With r²SCAN, we obtain for an In dangling bond (back-bonded to two P and one O) near the Al2O3/In-terminated InP(001) interface (0.4 Å into the InP from interface 2, the lower cation-terminated (001) face of InP against Al2O3, total charge 0, reaction: In-H + H2O → In-OH + H2) (remark: one path at one site in one model; an end point may not be fully relaxed; not checked against measurements) a relative energy of the transition structure (zero: neutral passivated defect alone + gaseous H2O) of 0.24 eV and an E_final − [E(isolated neutral passivated site) + E(H2O, gas)] of -0.99 eV. Calculations on a near-interface dangling-bond defect on a C atom bonded to three Si atoms, in SiO2 on the polar (0001)/(000-1) surfaces of 4H-SiC (0.8 Å into the 4H-SiC from interface 2, the C face, (000-1), of 4H-SiC against SiO2, total charge 0, reaction: C-H + H2O → C-OH + H2) with HISS (remark: one path at one site in one model; a lower spin state wasn't relaxed; not checked against measurements) yield a relative energy of the transition structure (zero: neutral passivated defect alone + gaseous H2O) of 6.60 eV.